| Formula | Symmetry | System | measured | Method | Calculated VBM–CBM gap [eV] |
|---|---|---|---|---|---|
| MgCdSe2 | P21/m | - | - | vdW-DF-cx | 0.86 |
| RuS2 | P42/mnm | - | RuS2 (pyrite, Pa-3): band gap = 1.3 eV (indirect, approximate, optical absorption) | HSE12s | 0.00 |
| Sc3Te2Se | P-3m1 | -3% uniaxial strain along [0001] | - | HSE06 | 0.00 |
| zincblende AlSb | - | -3% strain along [111], no Poisson relaxation | unstrained AlSb (F-43m): band gap = 1.6 eV (300 K) | revPBE0 | 2.19 |
| KVF2Cl2 | P4/mmm | - | - | PBEsol | 0.00 |
| CuAlSTe | I212121 | - | - | revM11 | 6.40 |
| NaTl3Br4 | Cmmm | +1% uniaxial deformation along [010] | - | r2SCAN0+SOC | 3.29 |
| Ga2AsBi | I-42d | - | - | HSE12s | 0.00 |